First-principles data

crystal; space group; theory; result
CsK₂NpO₄; C2/m, #12; r²SCAN; "electron mass (at 2° from [101]) 0.62 m_e; electron mass (along b) 1.9 m_e; electron mass (at 22° from c) 2.8 m_e"
ScZr12Zn3; P4/mmm; r²SCAN; "interband ε2 (3 eV) 13; interband ε2 (5 eV) 6.7"